{"compound": "Ga5Rh6Y3", "space_group": "Pmmn", "method": "DFT (r2SCAN)", "net spin moment [Bohr magnetons per atom]": 0.0}
{"compound": "BiGaO3", "space_group": "Pcca", "method": "r²SCAN+rVV10", "E_f [eV/atom]": -1.7}
{"compound": "Ru4Ti3Si", "space_group": "R-3m", "method": "DFT (r2SCAN)", "shear modulus G [GPa]": 132, "modulus of elasticity [GPa]": 337}
{"compound": "Sc6Ni16Ge7", "space_group": "Fm-3m", "system": "(111) surface", "method": "DFT (r2SCAN)", "surface energy σ [J m⁻²]": 1.8}